formula, symmetry, system, theory, remark, density of states within about 0.2 eV of the Fermi energy [states/eV per atom]
monoclinic Nb2VC2, No. 12, "(001) facet, 11.0 Å thick film", optB88-vdW, -, 0.677
monoclinic Ba6NO3F2, No. 12, "(010) facet, 17.6 Å thick film", DFT-r2SCAN, -, 0.262
tetragonal SrIn8, No. 139, "(100) facet, 14.7 Å thick film", DFT-r2SCAN, doubtful, 0.347
tetragonal Y2TeSe, No. 99, "(110) facet, 11.6 Å thick film", DFT-r2SCAN, -, 0.551
LaIr2Al2, -, "(100)-cut slab, approximately 8 Å thick, indexed in the unit cell of the ordered structure", WC, -, 0.563
tetragonal NiAu4Zn3, No. 123, "(110) facet, 6.6 Å thick film", SOGGA, doubtful, 0.561
tetragonal MgTi2Ga2, No. 127, "(100) facet, 6.9 Å thick film", DFT-PBEsol, -, 1.071
orthorhombic PtPdSi2, No. 26, -, DFT-r2SCAN, -, 0.234